Computed values

PBE0-1/3 run on Sc6InAlN8 (P-42m), neutral Sc vacancy (site 2 of 3), 32-atom cell finished: calculated gap between the highest occupied and lowest unoccupied levels = 0.000 eV
GGA-PBEsol run on Pb5S2SeTe2 (Imm2), Br substituting for S (site 1 of 2), 10% Br finished: calculated gap between the highest occupied and lowest unoccupied levels = 0.000 eV
HISS run on Mg2Sn2P3As (C2, #5), Ge_P center (site 1 of 2), site fraction 1/12 finished: calculated gap between the highest occupied and lowest unoccupied levels = 0.819 eV, total spin magnetic moment of the cell = 1 μ_B, maximum spin magnetic moment on a single atom = 0.358 μ_B
DD-RSH-CAM run on K2MnCl4Br2 (I4/mmm), In substituting for Mn, 1 in 4 finished: calculated gap between the highest occupied and lowest unoccupied levels = 0.000 eV, total spin magnetic moment of the cell = 8 μ_B, maximum spin magnetic moment on a single atom = 3.800 μ_B
GGA-PBEsol run on In7GaAs8 (I-4m2, #119), Al_In center (site 3 of 3), site fraction 1/14 finished: calculated gap between the highest occupied and lowest unoccupied levels = 0.000 eV
HSE run on rock-salt CaO (Fm-3m), Pd substituting for Ca, 1 in 16 finished: calculated gap between the highest occupied and lowest unoccupied levels = 2.745 eV, total spin magnetic moment of the cell = 2 μ_B, maximum spin magnetic moment on a single atom = 1.312 μ_B
SOGGA run on zinc-blende mercuric selenide finished: calculated gap between the highest occupied and lowest unoccupied levels = 0.000 eV
HSE run on Ba2TbSbO6 (Fm-3m) finished: calculated gap between the highest occupied and lowest unoccupied levels = 4.448 eV, maximum spin magnetic moment on a single atom = 5.871 μ_B